Simulation summary

formula  symmetry  theory  average volume per atom [Å^3/atom]
RuSe$_{3}$Y$_{4}$  No. 65  DFT-PBEsol  23.4
Ag$_{4}$MgPd$_{4}$  No. 139  SevenNet-l3i5 (machine-learned potential)  16.6
ordered ZrNCl$_{0.5}$I$_{0.5}$  No. 25  r2SCAN+D3(BJ)  22.0
ordered Mg$_{0.5}$Cd$_{0.25}$Zn$_{0.25}$Se  No. 156  DFT-PBEsol  25.7